At the PBEsol level, neutral interstitial bromine in cubic Cs<sub>2</sub>NaAsBr<sub>6</sub> (Fm-3m) (30-atom supercell) shows a net spin moment of the cell of 1 μB and a largest spin moment on one atom of 0.425 μB.

At the PBEsol level, orthorhombic Sc<sub>6</sub>IrCo<sub>5</sub> (010) (Cmmm) (13.1 Å thick film) shows a net moment of 0.00 μB per atom.

According to PBEsol, I substituting for Se in Fr3TeSe (P3) (1 in 6) has a lattice constant a of 9.825 Å, a lattice constant c of 5.740 Å, a mean distance from the doped site to its nearest neighbour of 3.113 Å and a change in volume per atom of -0.196 %.

At the rev-vdW-DF2 level, an antimony-on-tantalum substitution (13-fold site) in tetragonal Ta<sub>2</sub>Se (P4/nmm) (Sb doping level: 6.25%) (remark: doubtful: the average over energy may be far from the value at the Fermi level itself, and can even change the other way) shows a density of states within about 0.4 eV of the Fermi level of 0.468 states/eV per atom.

According to HSEsol, tetragonal LiAgMoO<sub>4</sub> (100) (I-4) (5.0 Å thick film) has an ionization potential of 7.98 eV.

At the r²SCAN+D3(BJ)-ATM level, the (010) surface of Ti2TaNb3 (P-1) (10.7 Å film) shows a work function of 3.68 eV.

According to PBEsol, a neutral vacancy on the zinc sublattice in tetragonal Ti<sub>5</sub>ZnAl<sub>4</sub> (P4/mmm) (40-atom supercell) has a density of states within about 0.4 eV of the Fermi level of 0.938 states/eV per atom.

At the HSE06+D3 level, a sheet of CaOCl (C2/m) (2 layers) shows an ionization potential of 8.43 eV.

According to HSE06+D3, monoclinic Ge<sub>3</sub>As<sub>2</sub>P (C2/m) has a mean distance from P to its 3 nearest neighbours of 2.349 Å.

According to PET-OMat-S (machine-learned potential), a neutral rhenium antisite on the tungsten site in orthorhombic W<sub>2</sub>MoReS<sub>8</sub> (Imm2) (24-atom cell, μ<sub>i</sub> = μ<sub>i</sub>(pure element)) (remark: doubtful: it includes the strain energy of another functional's geometry) has a defect formation energy of 1.39 eV.

At the HSE12s level, the (110) surface of BaZrWN4 (P21/m) (8.0 Å film) (remark: doubtful: the cells may differ in a second way, such as a distortion that only some of them made, so their differences needn't come from the stated change) shows an electron affinity of 1.48 eV.

At the PBEsol level, trigonal CoAuAgSn<sub>2</sub> (11-20) (P3m1) (4.3 Å thick film) (remark: doubtful) shows a spin polarisation near the Fermi level of -4.44 %.